Relaxed structures from a DFT study of interstitial C near the interface of Al2O3 on 4H-SiC(0001)

They can include metastable forms and reference structures, such as a clean host or a free molecule. Learned potentials proposed many of the starting structures, and made any amorphous part.

A periodic cell (Al50C76H4O81Si75), relaxed in r2SCAN:
286
Lattice="11.0974 0 0 -0.4268 11.0892 0 0.2194 0.2714 24.2736" pbc="T T T"
C 8.155 0.777 0.128
C 10.303 3.054 0.218
C 7.292 3.727 0.215
C 4.258 4.418 0.179
C 6.46 6.636 0.226
C 0.414 8.182 0.223
C 5.562 9.609 0.18
C 0.032 0.069 0.301
C 5.151 1.495 0.319
C 3.404 7.492 0.27
C 8.657 8.892 0.262
C 2.562 10.455 0.286
C 2.19 2.313 0.381
C 1.268 5.208 0.372
C 9.435 5.957 0.43
Si 6.462 0.244 0.808
Si 8.584 2.5 0.794
Si 5.585 3.249 0.843
Si 4.715 6.168 0.765
Si 6.868 8.38 0.789
Si 0.436 1.818 0.889
Si 7.707 5.429 0.904
Si 1.682 6.989 0.867
Si 3.899 9.186 0.898
Si 0.849 9.876 0.889
Si 8.976 10.662 0.861
Si 3.468 1.05 0.985
Si 2.615 4.031 1.005
Si 10.681 4.715 1.048
Si 9.889 7.675 0.996
C 6.449 0.275 2.729
C 8.582 2.5 2.729
C 4.715 6.204 2.707
C 6.888 8.418 2.714
C 3.453 1.036 2.83
C 0.473 1.782 2.785
C 5.583 3.247 2.752
C 7.713 5.45 2.792
C 1.732 6.943 2.776
C 9.861 7.684 2.848
C 3.87 9.182 2.775
C 0.894 9.904 2.781
C 9.003 10.646 2.761
C 2.599 4.002 2.852
C 10.7 4.718 2.881
Si 1.738 0.537 3.425
Si 9.851 1.282 3.4
Si 6.874 2.006 3.369
Si 3.895 2.766 3.44
Si 8.979 4.213 3.435
Si 5.999 4.974 3.39
Si 3.029 5.737 3.419
Si 8.14 7.182 3.41
Si 5.167 7.926 3.358
Si 2.168 8.669 3.412
Si 10.28 9.419 3.423
Si 7.297 10.141 3.382
Si 4.324 10.889 3.416
Si 0.892 3.489 3.466
Si 0.042 6.454 3.463
C 1.746 0.535 5.317
C 9.86 1.28 5.303
C 6.87 2.008 5.281
C 3.889 2.755 5.324
C 0.899 3.488 5.342
C 8.995 4.223 5.322
C 6.007 4.973 5.29
C 3.03 5.72 5.314
C 0.043 6.449 5.34
C 8.144 7.19 5.302
C 5.163 7.928 5.27
C 2.173 8.666 5.306
C 10.285 9.418 5.31
C 7.296 10.142 5.285
C 4.311 10.886 5.305
Si 6.445 0.284 5.921
Si 3.457 1.028 5.941
Si 8.57 2.5 5.934
Si 5.601 3.246 5.927
Si 2.609 3.988 5.947
Si 7.716 5.465 5.926
Si 4.74 6.209 5.926
Si 1.75 6.944 5.949
Si 9.854 7.689 5.933
Si 6.865 8.42 5.921
Si 3.885 9.157 5.924
Si 0.896 9.897 5.939
Si 9 10.643 5.926
Si 0.47 1.764 5.952
Si 10.707 4.72 5.953
C 6.435 0.278 7.809
C 3.457 1.028 7.829
C 0.479 1.763 7.843
C 8.57 2.499 7.823
C 5.607 3.248 7.816
C 2.613 3.983 7.832
C 10.714 4.718 7.837
C 7.732 5.47 7.807
C 4.745 6.208 7.814
C 1.751 6.935 7.833
C 9.858 7.692 7.812
C 6.864 8.418 7.81
C 3.88 9.156 7.818
C 0.9 9.889 7.824
C 9.001 10.643 7.812
Si 8.13 0.77 8.445
Si 4.325 4.481 8.443
Si 9.436 5.972 8.448
Si 8.569 8.915 8.445
Si 10.718 11.118 8.449
Si 5.169 1.52 8.451
Si 2.193 2.263 8.483
Si 10.279 2.986 8.457
Si 7.312 3.76 8.456
Si 1.331 5.208 8.466
Si 6.457 6.69 8.457
Si 3.459 7.43 8.454
Si 0.467 8.164 8.462
Si 5.586 9.64 8.462
Si 2.603 10.392 8.462
C 8.104 0.76 10.335
C 5.169 1.532 10.333
C 10.266 2.977 10.348
C 4.333 4.478 10.328
C 9.46 5.991 10.32
C 6.472 6.682 10.346
C 3.45 7.416 10.349
C 8.564 8.923 10.325
C 10.721 11.106 10.336
C 2.206 2.273 10.418
C 7.326 3.782 10.365
C 1.339 5.193 10.366
C 0.475 8.154 10.365
C 5.57 9.623 10.365
C 2.6 10.394 10.363
Si 0.472 1.751 10.93
Si 8.538 2.48 10.904
Si 5.622 3.262 10.918
Si 10.708 4.727 10.942
Si 4.767 6.202 10.945
Si 8.982 10.645 10.905
Si 6.39 0.257 11.004
Si 3.485 1.024 11.01
Si 2.648 4.015 10.993
Si 7.796 5.519 11.03
Si 1.747 6.907 10.97
Si 9.848 7.714 10.976
Si 6.863 8.402 11
Si 3.862 9.129 10.958
Si 0.898 9.873 10.974
H 0.479 1.683 12.406
H 4.748 6.198 12.434
O 10.661 4.742 12.532
O 9.038 10.734 12.544
O 6.149 0.211 12.619
O 8.392 2.387 12.555
O 5.653 3.285 12.575
O 1.828 6.889 12.64
O 9.723 7.91 12.636
O 6.888 8.25 12.6
O 3.711 9.162 12.625
O 0.868 9.69 12.632
O 3.599 0.938 12.672
O 2.858 4.163 12.661
O 8.063 5.677 12.673
Al 4.211 10.742 13.457
Al 8.092 7.433 13.582
Al 9.514 1.11 13.72
Al 4.218 3.256 13.744
Al 9.386 4.325 13.66
Al 2.05 8.504 13.658
Al 10.05 9.478 13.677
Al 7.011 2.522 13.83
Al 2.557 5.535 13.931
O 10.268 2.718 14.069
O 10.392 11.164 14.423
O 7.853 3.901 14.607
O 8.637 8.928 14.627
O 2.679 10.071 14.637
O 7.982 1.095 14.657
C 3.113 1.868 14.723
O 1.825 1.557 14.814
O 5.507 2.375 14.758
O 4.057 4.752 14.776
O 2.802 7.174 14.759
O 0.417 8.896 14.85
Al 0.93 10.745 14.915
Al 0.578 2.9 15.021
O 1.304 4.562 14.99
O 9.831 5.381 15.058
O 5.05 10.665 15.17
O 7.586 6.846 15.255
Al 7.078 0.2 15.822
Al 7.934 5.197 15.803
Al 4.666 1.408 16.032
Al 0.175 5.536 16.025
Al 3.779 9.704 16.136
Al 8.093 8.422 16.239
Al 4.505 4.504 16.46
Al 2.836 7.233 16.519
O 10.935 2.434 16.596
O 0.971 6.941 16.666
Al 0.329 8.635 16.711
O 0.53 10.723 16.689
O 6.3 4.463 16.817
O 4.523 8.081 16.814
O 2.286 8.937 16.933
O 7.308 10.048 16.894
O 6.323 1.391 16.955
O 4.051 2.86 17.074
O 3.443 11.186 17.117
O 9.646 8.462 17.188
O 8.955 5.138 17.331
O 3.276 5.619 17.314
Al 0.189 1.025 17.615
Al 6.809 2.943 17.708
O 0.389 4.712 17.657
O 7.256 7.47 17.723
Al 10.034 3.622 17.764
Al 1.894 10.515 17.905
O 8.516 2.682 18.107
Al 5.597 7.816 18.22
O 1.821 1.19 18.387
Al 1.918 5.186 18.448
Al 8.65 6.552 18.371
Al 3.328 2.136 18.51
O 9.611 11.235 18.548
O 0.533 9.08 18.643
Al 7.073 10.348 18.688
O 5.496 9.514 18.901
Al 9.854 9.139 19.025
O 10.668 2.577 19.172
O 2.431 3.578 19.208
Al 9.118 1.485 19.409
O 6.135 3.481 19.371
O 2.61 10.077 19.436
O 4.587 1.222 19.495
O 5.337 6.484 19.52
O 9.805 7.292 19.467
O 7.354 0.844 19.566
O 8.127 9.32 19.622
O 1.671 6.451 19.704
Al 4.256 10.506 19.676
O 8.123 5.542 19.753
Al 1.742 8.434 19.85
Al 6.463 5.141 19.935
Al 1.054 2.815 20.069
Al 5.897 2.071 20.471
O 3.369 8.161 20.578
Al 9.41 6.294 20.936
O 10.168 9.745 20.927
O 1.506 1.361 21.047
Al 4.396 6.913 21.066
O 9.604 1.21 21.206
O 0.671 4.153 21.161
Al 1.482 5.799 21.433
Al 8.495 9.194 21.416
O 4.494 10.348 21.443
Al 11.133 0.286 21.498
O 1.332 9.057 21.544
O 4.414 2.567 21.625
O 3.404 5.481 21.607
O 8.26 7.404 21.727
O 7.185 2.349 21.804
O 6.438 5.157 21.779
O 10.998 6.824 21.759
O 5.708 7.894 21.859
O 9.238 4.679 22.009
Al 3.001 9.342 22.034
O 7.259 10.375 21.98
Al 2.977 1.441 22.123
Al 8.246 0.958 22.387
Al 7.641 3.964 22.522
Al 5.736 9.614 22.485
Al 3.916 4.069 22.621
Al 6.858 6.792 22.572
Al -0.018 8.489 22.566
Al 10.835 4.165 22.716
O 2.725 10.957 23.035
O 3.492 8.036 23.112
O 9.364 9.142 23.118
O 0.356 0.355 23.151
O 2.583 2.811 23.18
O 1.216 5.225 23.214
H 5.346 1.759 23.498
H 9.708 6.271 23.616

A periodic cell (Al50C76H4O81Si75, charge +1, net moment 1 μB), relaxed in r2SCAN:
286
Lattice="11.0974 0 0 -0.4268 11.0892 0 0.2194 0.2714 24.2736" pbc="T T T"
C 8.156 0.784 0.132
C 10.303 3.061 0.225
C 7.292 3.733 0.223
C 4.258 4.424 0.184
C 6.461 6.643 0.234
C 0.418 8.192 0.221
C 5.564 9.616 0.188
C 0.035 0.076 0.307
C 5.151 1.502 0.324
C 3.406 7.495 0.278
C 8.658 8.901 0.265
C 2.565 10.46 0.3
C 2.191 2.32 0.386
C 1.268 5.215 0.379
C 9.435 5.964 0.434
Si 6.462 0.252 0.812
Si 8.583 2.506 0.8
Si 5.584 3.255 0.849
Si 4.716 6.174 0.772
Si 6.869 8.387 0.797
Si 0.435 1.825 0.894
Si 7.706 5.435 0.912
Si 1.681 6.996 0.872
Si 3.901 9.19 0.906
Si 0.849 9.882 0.898
Si 8.976 10.669 0.866
Si 3.468 1.057 0.994
Si 2.615 4.038 1.011
Si 9.89 7.683 0.995
Si 10.68 4.723 1.054
C 6.443 0.282 2.735
C 8.576 2.506 2.736
C 4.71 6.21 2.714
C 6.882 8.425 2.72
C 3.447 1.044 2.838
C 0.467 1.789 2.79
C 5.577 3.253 2.758
C 7.707 5.457 2.798
C 1.725 6.95 2.781
C 9.856 7.692 2.85
C 3.865 9.188 2.782
C 0.888 9.911 2.789
C 8.997 10.653 2.766
C 2.593 4.009 2.858
C 10.693 4.724 2.888
Si 1.73 0.544 3.429
Si 9.845 1.288 3.404
Si 6.867 2.013 3.373
Si 3.888 2.774 3.444
Si 8.972 4.219 3.439
Si 5.993 4.98 3.394
Si 3.021 5.744 3.423
Si 8.135 7.189 3.413
Si 5.161 7.932 3.362
Si 2.16 8.675 3.416
Si 10.272 9.426 3.427
Si 7.29 10.149 3.386
Si 4.318 10.895 3.421
Si 0.885 3.496 3.469
Si 0.034 6.462 3.465
C 1.733 0.542 5.323
C 9.847 1.287 5.309
C 6.857 2.014 5.287
C 3.877 2.762 5.331
C 0.887 3.495 5.348
C 8.982 4.229 5.327
C 5.995 4.979 5.297
C 3.018 5.728 5.32
C 0.03 6.457 5.344
C 8.133 7.197 5.308
C 5.152 7.934 5.275
C 2.161 8.673 5.312
C 10.271 9.425 5.317
C 7.282 10.15 5.292
C 4.298 10.893 5.313
Si 6.43 0.292 5.925
Si 3.442 1.036 5.941
Si 8.556 2.507 5.935
Si 5.589 3.252 5.93
Si 2.595 3.997 5.948
Si 7.704 5.472 5.928
Si 4.728 6.216 5.926
Si 1.736 6.951 5.95
Si 9.841 7.696 5.936
Si 6.853 8.427 5.922
Si 3.872 9.163 5.924
Si 0.881 9.903 5.939
Si 8.985 10.651 5.93
Si 0.456 1.771 5.953
Si 10.694 4.728 5.954
C 6.412 0.287 7.821
C 3.434 1.036 7.839
C 0.459 1.771 7.848
C 8.55 2.505 7.828
C 5.589 3.252 7.825
C 2.596 3.993 7.84
C 10.695 4.726 7.84
C 7.715 5.476 7.812
C 4.729 6.214 7.817
C 1.731 6.943 7.836
C 9.841 7.699 7.818
C 6.847 8.426 7.813
C 3.863 9.161 7.823
C 0.881 9.896 7.828
C 8.98 10.651 7.82
Si 4.311 4.489 8.442
Si 8.551 8.921 8.447
Si 10.697 11.124 8.449
Si 8.108 0.778 8.452
Si 5.143 1.529 8.452
Si 2.167 2.277 8.477
Si 10.256 2.996 8.453
Si 7.295 3.767 8.458
Si 1.31 5.218 8.465
Si 9.418 5.979 8.452
Si 6.441 6.698 8.457
Si 3.439 7.432 8.45
Si 0.447 8.172 8.466
Si 5.569 9.646 8.461
Si 2.582 10.393 8.454
C 10.236 2.987 10.342
C 4.322 4.486 10.331
C 9.438 5.997 10.328
C 6.454 6.691 10.347
C 3.426 7.415 10.347
C 8.542 8.928 10.33
C 10.695 11.114 10.338
C 8.069 0.768 10.353
C 5.123 1.54 10.36
C 2.168 2.295 10.434
C 7.304 3.787 10.371
C 1.313 5.206 10.367
C 0.452 8.166 10.375
C 5.549 9.628 10.368
C 2.576 10.394 10.367
Si 3.418 1.026 10.944
Si 0.426 1.761 10.924
Si 8.516 2.49 10.91
Si 5.606 3.273 10.92
Si 10.683 4.731 10.944
Si 4.753 6.213 10.945
Si 3.846 9.119 10.943
Si 8.954 10.648 10.906
Si 6.349 0.26 11.005
Si 2.633 4.05 10.989
Si 7.773 5.528 11.037
Si 1.72 6.917 10.974
Si 9.825 7.719 10.981
Si 6.844 8.406 11.004
Si 0.868 9.882 10.984
H 0.414 1.686 12.396
H 4.743 6.212 12.435
O 10.64 4.723 12.535
O 9.014 10.729 12.545
O 6.037 0.242 12.62
O 8.39 2.405 12.569
O 5.662 3.262 12.591
O 2.884 4.259 12.643
O 1.79 6.901 12.648
O 9.7 7.911 12.643
O 6.861 8.264 12.608
O 3.706 9.12 12.609
O 0.868 9.723 12.649
O 3.357 0.802 12.73
O 8.024 5.684 12.679
Al 4.233 10.613 13.502
Al 8.06 7.419 13.581
Al 9.513 1.098 13.717
Al 4.261 3.322 13.729
Al 9.392 4.267 13.673
Al 2.032 8.479 13.662
Al 10.005 9.466 13.688
C 3.073 1.736 13.797
Al 6.995 2.5 13.85
Al 2.54 5.545 13.927
O 10.285 2.685 14.088
O 1.865 1.48 14.441
O 10.344 11.129 14.451
O 7.962 1.078 14.632
O 7.842 3.873 14.623
O 8.597 8.922 14.633
O 2.731 10.05 14.624
O 5.442 2.352 14.798
O 4.023 4.705 14.82
O 2.83 7.162 14.753
O 0.435 8.883 14.829
Al 0.93 10.737 14.819
Al 0.656 2.828 14.969
O 1.32 4.526 14.963
O 9.838 5.336 15.067
O 5.114 10.613 15.177
O 7.601 6.822 15.263
Al 7.981 5.183 15.805
Al 6.717 11.231 15.82
Al 0.201 5.503 16.013
Al 3.815 9.68 16.131
Al 4.829 1.447 16.189
Al 8.112 8.392 16.254
Al 4.52 4.495 16.5
Al 2.857 7.221 16.518
O 11.039 2.418 16.573
O 0.994 6.928 16.634
O 0.591 10.757 16.624
Al 0.353 8.626 16.693
O 6.312 4.436 16.834
O 4.547 8.068 16.823
O 2.314 8.935 16.906
O 7.347 10.023 16.916
O 6.435 1.384 16.975
O 3.445 11.234 16.993
O 4.058 2.833 17.088
O 9.677 8.455 17.173
O 8.977 5.115 17.343
O 3.296 5.612 17.329
Al 0.236 1.013 17.608
Al 6.889 2.961 17.749
O 0.423 4.711 17.654
O 7.28 7.451 17.731
Al 10.096 3.603 17.752
Al 1.922 10.522 17.857
O 8.585 2.667 18.1
Al 5.623 7.809 18.235
O 1.864 1.164 18.388
Al 8.671 6.528 18.383
Al 1.936 5.191 18.467
O 9.654 11.221 18.536
Al 3.332 2.141 18.553
O 0.559 9.093 18.616
Al 7.105 10.345 18.703
O 5.524 9.518 18.899
Al 9.881 9.131 19.019
O 10.723 2.555 19.156
O 2.445 3.579 19.226
Al 9.166 1.468 19.408
O 6.17 3.481 19.383
O 2.671 10.058 19.36
O 4.625 1.209 19.474
O 5.35 6.488 19.534
O 9.829 7.284 19.462
O 7.395 0.847 19.559
O 8.156 9.312 19.624
O 1.693 6.467 19.706
Al 4.291 10.49 19.705
O 8.138 5.536 19.765
Al 1.773 8.454 19.837
Al 6.477 5.149 19.957
Al 1.068 2.826 20.102
Al 5.913 2.074 20.484
O 3.39 8.18 20.59
Al 9.428 6.301 20.946
O 10.187 9.738 20.934
O 1.53 1.361 21.052
Al 4.405 6.923 21.087
O 9.631 1.208 21.204
O 0.671 4.172 21.165
Al 1.491 5.817 21.445
Al 8.508 9.196 21.422
Al 11.157 0.281 21.503
O 1.351 9.095 21.526
O 4.504 10.36 21.463
O 4.419 2.565 21.617
O 3.41 5.486 21.61
O 8.271 7.407 21.728
O 7.202 2.352 21.807
O 6.446 5.163 21.791
O 11.017 6.846 21.759
O 5.721 7.905 21.868
O 9.247 4.69 22.018
O 7.27 10.383 21.974
Al 2.989 1.441 22.143
Al 3.011 9.345 22.058
Al 8.266 0.963 22.39
Al 7.651 3.97 22.533
Al 5.754 9.623 22.498
Al 3.922 4.074 22.627
Al 6.87 6.8 22.583
Al -0.005 8.517 22.556
Al 10.84 4.176 22.728
O 2.733 10.958 23.05
O 3.491 8.024 23.117
O 9.367 9.155 23.12
O 0.367 0.358 23.156
O 2.591 2.817 23.184
O 1.22 5.233 23.22
H 5.346 1.765 23.503
H 9.707 6.279 23.62

A periodic cell (Al50C76H4O81Si75, charge -1, net moment 1 μB), relaxed in r2SCAN:
286
Lattice="11.0974 0 0 -0.4268 11.0892 0 0.2194 0.2714 24.2736" pbc="T T T"
C 8.152 0.769 0.114
C 10.305 3.051 0.204
C 7.293 3.725 0.21
C 4.248 4.425 0.178
C 6.46 6.63 0.237
C 0.411 8.182 0.213
C 5.569 9.595 0.201
C 2.56 10.464 0.25
C 0.028 0.062 0.282
C 5.152 1.493 0.309
C 3.394 7.483 0.286
C 8.652 8.886 0.265
C 2.187 2.309 0.353
C 1.263 5.209 0.364
C 9.432 5.956 0.427
Si 6.463 0.241 0.796
Si 8.584 2.493 0.777
Si 5.581 3.249 0.826
Si 4.71 6.167 0.769
Si 6.869 8.371 0.802
Si 8.972 10.659 0.85
Si 0.437 1.812 0.866
Si 7.706 5.423 0.903
Si 1.672 6.987 0.867
Si 3.894 9.186 0.887
Si 0.85 9.877 0.87
Si 3.463 1.051 0.959
Si 2.606 4.027 0.994
Si 10.677 4.711 1.033
Si 9.889 7.674 0.988
C 6.444 0.276 2.724
C 8.578 2.499 2.721
C 5.578 3.249 2.743
C 4.71 6.205 2.712
C 6.883 8.415 2.724
C 3.447 1.037 2.814
C 0.467 1.779 2.771
C 2.591 4.001 2.844
C 7.709 5.448 2.793
C 1.722 6.942 2.779
C 9.857 7.683 2.845
C 3.861 9.184 2.77
C 0.891 9.905 2.771
C 8.997 10.644 2.755
C 10.694 4.716 2.873
Si 1.733 0.537 3.411
Si 9.847 1.28 3.388
Si 6.868 2.008 3.358
Si 3.889 2.766 3.426
Si 8.975 4.211 3.427
Si 5.993 4.974 3.385
Si 3.02 5.736 3.414
Si 8.137 7.181 3.409
Si 5.158 7.928 3.356
Si 2.16 8.669 3.406
Si 10.276 9.42 3.413
Si 7.292 10.142 3.376
Si 4.317 10.891 3.404
Si 0.885 3.487 3.454
Si 0.034 6.452 3.458
C 1.739 0.538 5.307
C 9.851 1.283 5.294
C 6.861 2.013 5.273
C 3.881 2.759 5.316
C 0.89 3.49 5.335
C 8.987 4.226 5.317
C 5.998 4.978 5.288
C 3.021 5.722 5.312
C 0.035 6.451 5.338
C 8.138 7.192 5.303
C 5.153 7.932 5.271
C 2.165 8.668 5.305
C 10.279 9.421 5.306
C 7.288 10.145 5.28
C 4.303 10.89 5.298
Si 6.436 0.289 5.912
Si 3.448 1.032 5.93
Si 0.461 1.766 5.941
Si 8.561 2.504 5.924
Si 5.592 3.252 5.92
Si 2.599 3.992 5.941
Si 10.7 4.722 5.948
Si 7.709 5.468 5.922
Si 4.729 6.212 5.923
Si 1.741 6.946 5.947
Si 9.847 7.693 5.93
Si 6.857 8.424 5.916
Si 3.874 9.163 5.921
Si 0.889 9.901 5.935
Si 8.993 10.647 5.918
C 6.426 0.286 7.8
C 3.447 1.036 7.818
C 0.467 1.766 7.83
C 8.558 2.506 7.814
C 5.595 3.258 7.81
C 2.6 3.989 7.83
C 10.703 4.724 7.833
C 7.721 5.475 7.804
C 4.731 6.213 7.813
C 1.74 6.94 7.835
C 9.851 7.699 7.809
C 6.854 8.424 7.804
C 3.868 9.166 7.818
C 0.894 9.897 7.824
C 8.991 10.649 7.805
Si 8.122 0.778 8.438
Si 5.159 1.531 8.438
Si 10.267 2.99 8.446
Si 4.311 4.486 8.447
Si 9.425 5.979 8.445
Si 8.559 8.922 8.44
Si 10.706 11.124 8.445
Si 2.179 2.266 8.471
Si 7.3 3.765 8.454
Si 1.318 5.212 8.47
Si 6.443 6.697 8.453
Si 3.449 7.44 8.454
Si 0.458 8.173 8.464
Si 5.577 9.649 8.455
Si 2.595 10.409 8.466
C 8.096 0.772 10.327
C 5.162 1.548 10.313
C 10.252 2.981 10.33
C 4.313 4.482 10.34
C 9.443 5.999 10.315
C 6.452 6.69 10.338
C 3.438 7.433 10.349
C 8.552 8.93 10.317
C 10.707 11.114 10.33
C 2.185 2.274 10.396
C 7.313 3.789 10.365
C 1.321 5.196 10.378
C 0.467 8.168 10.368
C 5.563 9.636 10.354
C 2.596 10.426 10.377
Si 0.452 1.758 10.925
Si 8.531 2.489 10.907
Si 5.614 3.267 10.929
Si 10.678 4.726 10.943
Si 4.749 6.212 10.948
Si 8.969 10.651 10.906
Si 6.383 0.273 10.981
Si 3.485 1.068 11.017
Si 2.622 3.998 10.992
Si 7.774 5.529 11.026
Si 1.736 6.915 10.972
Si 9.835 7.72 10.972
Si 6.852 8.41 10.993
Si 3.856 9.151 10.956
Si 0.89 9.893 10.978
H 0.45 1.703 12.402
H 4.719 6.197 12.438
O 10.581 4.699 12.525
O 9.022 10.735 12.54
O 6.149 0.259 12.593
O 8.398 2.406 12.562
O 5.632 3.251 12.588
O 1.827 6.886 12.634
O 9.709 7.902 12.625
O 6.875 8.259 12.589
O 3.711 9.215 12.614
O 0.876 9.732 12.635
O 3.648 1.152 12.696
O 2.804 4.036 12.676
O 8.001 5.683 12.662
Al 4.234 10.792 13.481
Al 8.045 7.402 13.589
Al 4.122 3.015 13.675
Al 9.323 4.25 13.668
Al 2.061 8.505 13.659
Al 10.015 9.44 13.69
Al 9.502 1.099 13.759
Al 6.94 2.442 13.816
Al 2.552 5.479 13.944
O 10.259 2.704 14.141
O 10.322 11.09 14.462
O 7.937 1.062 14.64
O 7.756 3.852 14.592
O 8.62 8.872 14.625
O 2.692 10.128 14.606
O 5.342 2.11 14.665
O 4.002 4.575 14.75
O 2.842 7.152 14.731
O 1.682 1.5 14.764
O 0.448 8.85 14.812
Al 0.93 10.755 14.819
O 1.198 4.65 14.906
O 9.701 5.429 14.991
Al 0.597 2.905 15.107
O 5.119 10.483 15.101
O 7.473 6.845 15.241
C 2.671 2.126 15.571
Al 7.822 5.186 15.779
Al 6.599 11.253 15.814
Al 0.066 5.619 15.911
Al 3.819 9.702 16.104
Al 4.606 1.55 16.214
Al 8.068 8.407 16.246
Al 4.508 4.575 16.454
Al 2.873 7.265 16.486
O 10.858 2.401 16.637
O 0.564 10.664 16.627
O 0.992 6.926 16.696
Al 0.368 8.669 16.71
O 6.287 4.503 16.765
O 4.546 8.068 16.816
O 6.301 1.402 16.909
O 2.311 8.945 16.894
O 7.301 10.038 16.898
O 3.489 11.179 17.063
O 3.23 5.656 17.247
O 9.661 8.468 17.152
O 4.266 3.009 17.298
O 8.835 5.127 17.294
Al 11.197 0.892 17.478
O 0.198 4.777 17.5
Al 2.544 2.607 17.558
Al 6.716 2.95 17.721
Al 9.922 3.622 17.738
O 7.263 7.465 17.725
Al 1.961 10.599 17.883
O 8.438 2.659 18.03
Al 5.608 7.809 18.23
O 1.688 1.224 18.303
Al 1.683 5.411 18.268
Al 8.621 6.508 18.366
O 9.599 11.232 18.534
O 0.526 9.085 18.625
Al 7.093 10.333 18.704
O 2.103 3.735 18.876
O 5.529 9.464 18.948
Al 9.859 9.084 19.004
O 10.521 2.715 19.24
Al 9.106 1.508 19.377
O 6.171 3.486 19.4
O 9.812 7.246 19.431
O 2.635 10.058 19.394
O 7.448 0.806 19.545
O 5.351 6.47 19.522
O 8.152 9.276 19.615
O 1.599 6.526 19.66
O 4.723 1.04 19.784
O 8.129 5.522 19.767
Al 1.747 8.474 19.829
Al 4.291 10.427 19.782
Al 1.009 2.841 19.973
Al 6.469 5.127 19.957
Al 5.85 2.106 20.508
O 3.35 8.136 20.579
Al 9.418 6.278 20.927
O 10.177 9.717 20.945
O 1.487 1.399 20.996
Al 4.397 6.904 21.048
O 0.727 4.159 21.148
O 9.612 1.186 21.201
Al 1.48 5.823 21.387
Al 8.497 9.177 21.406
Al 11.147 0.295 21.47
O 1.335 9.076 21.535
O 4.484 10.192 21.544
O 4.419 2.69 21.636
O 3.377 5.5 21.579
O 8.263 7.384 21.72
O 7.19 2.333 21.814
O 6.461 5.139 21.795
O 10.995 6.832 21.751
O 5.699 7.834 21.894
Al 3.031 1.474 21.994
O 9.264 4.664 22.007
O 7.255 10.338 21.985
Al 2.988 9.311 22.075
Al 8.246 0.933 22.351
Al 7.663 3.942 22.512
Al -0.033 8.517 22.534
Al 5.759 9.551 22.522
Al 3.87 4.106 22.62
Al 6.875 6.757 22.581
Al 10.872 4.146 22.687
O 2.7 10.992 23.004
O 0.324 0.299 23.134
O 3.446 7.985 23.133
O 9.344 9.115 23.125
O 2.577 2.79 23.158
O 1.224 5.23 23.206
H 5.344 1.762 23.489
H 9.707 6.266 23.613
